NbFeS<sub>5</sub> (P2<sub>1</sub>/m); rVV10; density of states within about 0.4 eV of the Fermi level: 0.442 states/eV per atom; shear modulus (Hill average): 15.59 GPa; Young's modulus (Hill average): 41.78 GPa; Poisson's ratio (Hill average): 0.340
Sc4SeS3 (Cmmm), neutral S-on-Se antisite, 32-atom cell; HISS; density of states within about 0.4 eV of the Fermi level: 0.385 states/eV per atom
Co2Sn13 (P-1), Ge substituting for Sn (site 1 of 7), 1 in 26; HSE06; density of states within about 0.4 eV of the Fermi level: 0.319 states/eV per atom
1T-NbS2 (P-3m1), Bi substituting for S, 1 in 18; HSE06+D3(BJ); density of states within about 0.4 eV of the Fermi level: 0.357 states/eV per atom
BaMgAl<sub>2</sub>Si (Imm2), neutral magnesium antisite on the aluminum site (Mg<sub>Al</sub>) (4-fold site), 25-atom cell; r²SCAN; density of states within about 0.4 eV of the Fermi level: 0.265 states/eV per atom
Ti<sub>5</sub>Nb<sub>2</sub>Au (I4/mmm); rev-vdW-DF2; density of states within about 0.4 eV of the Fermi level: 1.526 states/eV per atom
V<sub>2</sub>Pt<sub>9</sub>Ag (P4/mmm); v2-sregTM; density of states within about 0.4 eV of the Fermi level: 0.906 states/eV per atom; spin polarisation near the Fermi level: 28.90 %; largest spin moment on one atom: 0.931 μB
VWGeSi3 (P4mm), Ga substituting for Ge, 1 in 4; r²SCAN+rVV10; density of states within about 0.4 eV of the Fermi level: 0.322 states/eV per atom
AlB2-type hafnium diboride, substitutional iridium on the hafnium site (Ir<sub>Hf</sub>), 1 in 8; r²SCAN; density of states within about 0.4 eV of the Fermi level: 0.189 states/eV per atom
MnGaGe (P4/nmm), substitutional lead on the gallium site (Pb<sub>Ga</sub>), 1 in 8; PBEsol; density of states within about 0.4 eV of the Fermi level: 0.602 states/eV per atom; spin polarisation near the Fermi level: -41.81 %; largest spin moment on one atom: 1.969 μB
Ca<sub>2</sub>RhZn<sub>3</sub> (R-3m), neutral calcium-site vacancy (V<sub>Ca</sub>), 24-atom cell; PBEsol; density of states within about 0.4 eV of the Fermi level: 0.520 states/eV per atom
Ti<sub>8</sub>C<sub>3</sub>N<sub>4</sub> (C2/m), substitutional silicon on the carbon site (Si<sub>C</sub>) (site 2 of 2), 1 in 6; HISS; density of states within about 0.4 eV of the Fermi level: 0.241 states/eV per atom
Ti2RuSi2 (P4/mbm); r²SCAN; density of states within about 0.4 eV of the Fermi level: 0.598 states/eV per atom
Ca<sub>2</sub>IrNi<sub>4</sub>Sb<sub>3</sub> (C222), substitutional copper on the nickel site (Cu<sub>Ni</sub>) (site 3 of 3), 1 in 12; r²SCAN+rVV10; density of states within about 0.4 eV of the Fermi level: 0.751 states/eV per atom
Ta<sub>2</sub>Nb<sub>3</sub>Ni (R-3m); r²SCAN; density of states within about 0.4 eV of the Fermi level: 0.976 states/eV per atom
ordered TaSe<sub>2.25</sub>S<sub>0.75</sub> (Pm); rev-vdW-DF2; density of states within about 0.4 eV of the Fermi level: 0.225 states/eV per atom; energy of mixing from TaSe3 and TaS3 in the P21/m structure: 5.880 meV/atom